Computed values

DFT (LDA) gives barium strontium zirconium oxide (BaSrZr2O6) (space group Pmm2) (remark: doubtful: it includes the strain energy of another functional's geometry) a formation energy per atom of -3.65 eV per atom.
revPBE predicts that TiTaC2 (space group P4/mmm) has a formation energy per atom of -0.86 eV per atom.
MACE-MPA-0 (machine-learned potential) predicts that the Ni-Ag compound NiAg2 (space group Immm) has a formation energy per atom of 0.22 eV per atom.
PET-OMAD-S (machine-learned potential) gives ordered Mg0.5Hg0.5Se (space group P-4m2) a formation energy per atom of -0.70 eV per atom.
optB88-vdW gives BiGaSe2Te (space group Cm) a formation energy per atom of -0.38 eV per atom.
DFT-PBE gives antiperovskite CdCNi3 a formation energy per atom of -0.01 eV per atom.
DFT-PBEsol predicts that YSc4GaN6 (space group Cmmm) has a formation energy per atom of -1.62 eV per atom.
AM05 predicts that lithium rhodium indium oxide (Li2RhInO4) (space group P-3m1) has a formation energy per atom of -1.33 eV per atom.
DFT-PBE predicts that MgZnSSe (space group R3m) has a formation energy per atom of -0.86 eV per atom.
SevenNet-l3i5 (machine-learned potential) predicts that CaNdZnTaO6 (space group F-43m) has a formation energy per atom of -2.62 eV per atom.
DFT-PBEsol gives calcium copper hydride (CaCuH3) (space group Pm-3m) a formation energy per atom of -0.39 eV per atom.
PBE+D3(BJ) gives vanadium tin sulfide (VSnS4) (space group P-3m1) a formation energy per atom of -0.67 eV per atom.